Computed values

Crystal, System, Theory, Remark, Result
low-density a-InGaZnO4 (ρ = 5.53 g/cm³), "Zn atom (bonded to 5 O; to 3 O without the defect; 2.60 Å from the defect) at interstitial H (charge +1; as a hydroxyl; nearest metals Ga at 2.3 Å, Zn at 2.6 Å, Zn at 2.9 Å, Zn at 3.6 Å and Zn at 3.6 Å)", r²SCAN, such values missed their lab check; a learned potential made the glass; includes a lasting rearrangement of the glass, ⁶⁷Zn quadrupole coupling C_Q (eQV_zz/h) 30.2 MHz; asymmetry parameter η of the electric field gradient tensor 0.43
amorphous In-Ga-Zn oxide (In:Ga:Zn = 3:1:2), "Zn atom (bonded to 5 O; 3.71 Å from the defect) at an O vacancy holding two H (charge +2; as one H on metal and a hydroxyl; the missing O was bonded to 2 In, 1 Ga and 1 Zn; nearest metals In at 2.0 Å, In at 2.2 Å, Ga at 2.2 Å, Zn at 2.9 Å and Ga at 3.4 Å)", r²SCAN, such values missed their lab check; a learned potential made the glass, ⁶⁷Zn quadrupole coupling C_Q (eQV_zz/h) 15.0 MHz; asymmetry parameter η of the electric field gradient tensor 0.53
In-Zn-O in the amorphous phase (In:Zn at. ratio 1:2), "Zn atom (bonded to 4 O; 3.47 Å from the defect) at an O vacancy (charge 0; the missing O was bonded to 1 In and 3 Zn; nearest metals In at 1.3 Å, Zn at 1.7 Å, Zn at 2.4 Å, Zn at 2.6 Å and Zn at 3.5 Å)", r²SCAN, "such values missed their lab check; a learned potential made the glass; the sign means little, as η is near 1", ⁶⁷Zn quadrupole coupling C_Q (eQV_zz/h) 23.7 MHz; asymmetry parameter η of the electric field gradient tensor 0.94
"amorphous mixed oxide of indium, gallium and zinc in the atomic proportions 1:1:2", "Zn atom (bonded to 4 O; 2.32 Å from the defect) at interstitial H (charge -1; as a hydroxyl; nearest metals Zn at 2.3 Å, Zn at 2.5 Å, Zn at 2.6 Å, In at 2.9 Å and Zn at 2.9 Å)", HSE06 on r2SCAN geometries, "such values missed their lab check; a learned potential made the glass; it may ionize in a larger cell; metals trap two of the electrons, and in HSE06 such forms are almost never as stable as charge +1; includes a lasting rearrangement of the glass", ⁶⁷Zn quadrupole coupling C_Q (eQV_zz/h) -24.2 MHz
"amorphous mixed oxide of indium, gallium and zinc in the atomic proportions 2:1:1", "Zn atom (bonded to 4 O; 3.26 Å from the defect) at an O vacancy (charge 0; the missing O was bonded to 1 In and 2 Ga; nearest metals In at 1.5 Å, Ga at 1.7 Å, Ga at 2.8 Å, Zn at 3.2 Å and Zn at 3.3 Å)", LAK on r2SCAN geometries, such values missed their lab check; a learned potential made the glass, ⁶⁷Zn quadrupole coupling C_Q (eQV_zz/h) -30.9 MHz
"amorphous mixed oxide of indium, gallium and zinc in the atomic proportions 2:1:2", "Zn atom (bonded to 5 O at 1.93 to 2.23 Å), non-defective cell, melt-quench realization 3", r²SCAN, such values missed their lab check; a learned potential made the glass, ⁶⁷Zn quadrupole coupling C_Q (eQV_zz/h) 35.6 MHz; asymmetry parameter η of the electric field gradient tensor 0.38
"amorphous mixed oxide of indium, gallium and zinc in the atomic proportions 1:1:4", "Zn atom (bonded to 4 O; 3.55 Å from the defect) at an O vacancy holding one H (charge +1; as H on metal; the missing O was bonded to 4 Zn; nearest metals Zn at 2.0 Å, Zn at 2.0 Å, Zn at 2.0 Å, Zn at 3.0 Å and Zn at 3.4 Å)", LAK on r2SCAN geometries, such values missed their lab check; a learned potential made the glass, ⁶⁷Zn quadrupole coupling C_Q (eQV_zz/h) 24.6 MHz
amorphous In-Ga-Zn oxide (In:Ga:Zn = 5:1:3), "Zn atom (bonded to 4 O; 3.96 Å from the defect) at interstitial H (charge -1; as H on metal; nearest metals Zn at 1.7 Å, In at 1.8 Å, Zn at 2.6 Å, Zn at 3.1 Å and Ga at 3.2 Å)", HSE06 on r2SCAN geometries, such values missed their lab check; a learned potential made the glass; usually not the lowest form at this charge, ⁶⁷Zn quadrupole coupling C_Q (eQV_zz/h) 44.3 MHz
In-Zn-O in the amorphous phase (In:Zn at. ratio 2:1), "Zn atom (bonded to 4 O; 3.75 Å from the defect) at an O vacancy holding one H (charge +1; as H on metal; the missing O was bonded to 3 In and 1 Zn; nearest metals Zn at 2.2 Å, In at 2.2 Å, In at 2.3 Å, In at 2.3 Å and Zn at 3.4 Å)", HSE06 on r2SCAN geometries, such values missed their lab check; a learned potential made the glass, ⁶⁷Zn quadrupole coupling C_Q (eQV_zz/h) 16.1 MHz
"amorphous mixed oxide of indium, gallium and zinc in the atomic proportions 1:3:6", "Zn atom (bonded to 4 O; 2.94 Å from the defect) at an O vacancy holding two H (charge +2; as one H on metal and a hydroxyl; the missing O was bonded to 1 Ga and 3 Zn; nearest metals Ga at 1.8 Å, Zn at 2.1 Å, Zn at 2.3 Å, Zn at 2.8 Å and Zn at 3.3 Å)", r²SCAN, such values missed their lab check; a learned potential made the glass; the structure isn't a minimum in HSE06, ⁶⁷Zn quadrupole coupling C_Q (eQV_zz/h) -33.2 MHz; asymmetry parameter η of the electric field gradient tensor 0.73
In-Zn-O in the amorphous phase (In:Zn at. ratio 1:1), "Zn atom (bonded to 4 O; 3.24 Å from the defect) at an O vacancy (charge +2; the missing O was bonded to 1 In and 3 Zn; nearest metals Zn at 1.9 Å, In at 2.1 Å, Zn at 2.2 Å, Zn at 3.1 Å and Zn at 3.2 Å)", LAK on r2SCAN geometries, such values missed their lab check; a learned potential made the glass, ⁶⁷Zn quadrupole coupling C_Q (eQV_zz/h) 25.0 MHz
"amorphous mixed oxide of indium, gallium and zinc in the atomic proportions 1:3:2", "Zn atom (bonded to 4 O; 3.23 Å from the defect) at an O vacancy holding one H (charge -1; as H on metal; the missing O was bonded to 2 In and 1 Ga; nearest metals Ga at 1.8 Å, In at 1.8 Å, In at 2.0 Å, Ga at 3.2 Å and Ga at 3.2 Å)", LAK on r2SCAN geometries, "such values missed their lab check; a learned potential made the glass; it may ionize in a larger cell; metals trap two of the electrons, and in HSE06 such forms are almost never as stable as charge +1", ⁶⁷Zn quadrupole coupling C_Q (eQV_zz/h) 24.2 MHz
amorphous Ga-Zn oxide (Ga:Zn = 1:2), "Zn atom (bonded to 5 O at 1.95 to 2.38 Å), defect-free, quenched sample 2", HSE06 on r2SCAN geometries, such values missed their lab check; a learned potential made the glass, ⁶⁷Zn quadrupole coupling C_Q (eQV_zz/h) 23.2 MHz
amorphous Ga-Zn oxide (Ga:Zn = 2:1), "Zn atom (bonded to 4 O at 1.90 to 2.08 Å), defect-free, quenched sample 1", r²SCAN, such values missed their lab check; a learned potential made the glass, ⁶⁷Zn quadrupole coupling C_Q (eQV_zz/h) -16.0 MHz; asymmetry parameter η of the electric field gradient tensor 0.65